First-principles data

transition-state theory on rev-vdW-DF2//r2SCAN+rVV10 run on hydroxylated (101) surface of α-cristobalite SiO2, 4.9 OH nm⁻², all single silanols, reaction O-Ni(iPr-amd)* + N2H4 → O-Ni(NHNH2)* + HiPr-amd (co-reactant's ligand exchange; following O-H* + Ni(iPr-amd)2 → O-Ni(iPr-amd)* + HiPr-amd; the grafted Ni is bonded to one O and one OH of the surface; iPr-amd = N,N'-diisopropylacetamidinato), 1.63 nm² cell (remark: r2SCAN+rVV10 missed its lab check on barriers; a higher saddle may lie on the way; a spin crossing wasn't calculated; the products lie above the transition state; the reference surface isn't in its lowest form; the reference surface relaxed to a lower form; the surface rearranged as it relaxed) finished: common logarithm of the rate constant in s⁻¹ for the adsorbed reactant to cross the barrier at 100 °C = 3.6, common logarithm of the rate constant in s⁻¹ for the adsorbed reactant to cross the barrier at 200 °C = 5.5, common logarithm of the rate constant in s⁻¹ for the adsorbed reactant to cross the barrier at 300 °C = 6.8, common logarithm of the rate constant in s⁻¹ for the adsorbed reactant to cross the barrier at 400 °C = 7.8